rocksaline MgWN2 by GGA-PBE → E_form -0.89 eV/atom